DFT results

Task: estimate the HSE06 result for Zr3MoRh2 (P4/mmm) (remark: doubtful: it includes the strain energy of another functional's geometry).
Answer: enthalpy of formation -0.68 eV atom⁻¹

Task: estimate the SevenNet-l3i5 (machine-learned potential) result for YZrZn2 (Fm-3m).
Answer: cell volume per atom 20.6 Å3/atom

Task: estimate the PET-MAD-S 1.6 (machine-learned potential) result for Al2CF2 (P-3m1).
Answer: cell volume per atom 10.6 Å3/atom

Q: What does PBEsol give for La3AuGa2 (P4/mmm)?
A: The enthalpy of formation is -0.61 eV atom⁻¹.